1. Co1 Cr1 Cu1 O4 [P4_122, no. 91]: r2SCAN+U rms vibrational amplitude of copper along a single axis at T = 0 K 0.046 angstrom, rms vibrational amplitude of cobalt along a single axis at T = 0 K 0.033 angstrom, rms vibrational amplitude of chromium along a single axis at T = 0 K 0.036 angstrom, rms vibrational amplitude of oxygen along a single axis at T = 0 K 0.049 angstrom
2. Te1 Zr3 [I-4, no. 82]: r2SCAN rms vibrational amplitude of zirconium along a single axis at T = 0 K 0.038 angstrom, rms vibrational amplitude of tellurium along a single axis at T = 0 K 0.035 angstrom
3. Sn(SO4)2·2H2O [P2_1/c, no. 14]: r2SCAN+rVV10 rms vibrational amplitude of tin along a single axis at T = 0 K 0.036 angstrom, rms vibrational amplitude of hydrogen along a single axis at T = 0 K 0.132 angstrom, rms vibrational amplitude of sulfur along a single axis at T = 0 K 0.044 angstrom, rms vibrational amplitude of oxygen along a single axis at T = 0 K 0.065 angstrom
4. Cu2WS4 [P-42m]: r2SCAN+rVV10 rms vibrational amplitude of copper along a single axis at T = 0 K 0.051 angstrom, rms vibrational amplitude of tungsten along a single axis at T = 0 K 0.032 angstrom, rms vibrational amplitude of sulfur along a single axis at T = 0 K 0.053 angstrom
5. Mn1 O8 P2 Zn2 [P2_1/c, no. 14]: r2SCAN+U rms vibrational amplitude of zinc along a single axis at T = 0 K 0.045 angstrom, rms vibrational amplitude of manganese along a single axis at T = 0 K 0.046 angstrom, rms vibrational amplitude of phosphorus along a single axis at T = 0 K 0.041 angstrom, rms vibrational amplitude of oxygen along a single axis at T = 0 K 0.060 angstrom
6. C1 Ca1 K2 O8 Si2 [P6_322, no. 182]: r2SCAN rms vibrational amplitude of potassium along a single axis at T = 0 K 0.059 angstrom, rms vibrational amplitude of calcium along a single axis at T = 0 K 0.048 angstrom, rms vibrational amplitude of silicon along a single axis at T = 0 K 0.042 angstrom, rms vibrational amplitude of carbon along a single axis at T = 0 K 0.053 angstrom, rms vibrational amplitude of oxygen along a single axis at T = 0 K 0.065 angstrom
7. Mg1 Se4 Zn3 [I-42m, no. 121]: r2SCAN rms vibrational amplitude of magnesium along a single axis at T = 0 K 0.059 angstrom, rms vibrational amplitude of zinc along a single axis at T = 0 K 0.049 angstrom, rms vibrational amplitude of selenium along a single axis at T = 0 K 0.043 angstrom
8. Co1 Dy1 In5 [P4/mmm, no. 123]: r2SCAN rms vibrational amplitude of dysprosium along a single axis at T = 0 K 0.033 angstrom, rms vibrational amplitude of cobalt along a single axis at T = 0 K 0.044 angstrom, rms vibrational amplitude of indium along a single axis at T = 0 K 0.040 angstrom